Calculated properties

the singly charged C5H10NO2 cation in the aqueous phase (singlet, protonated at amine N and carboxyl O; ligand, in any protonation state: L-prolinate) was studied in ωB97M-V/SMD//B3LYP-D4 with no outer waters, where its HOMO energy equals -11.208 eV, its LUMO energy (may be a diffuse state) equals 0.874 eV, its continuum solvation energy equals -282.9 kJ/mol and its dipole moment (about the center of mass) equals 5.20 D.
[TiCl2(H2O)4]⁺ in aqueous solution (geometry: octahedral, multiplicity: 2) was studied in ωB97M-V/SMD//B3LYP-D4 with no outer waters, where its HOMO energy equals -9.010 eV, its LUMO energy (may be a diffuse state) equals -0.010 eV, its continuum solvation energy equals -438.7 kJ/mol and its dipole moment (about the center of mass) equals 19.01 D.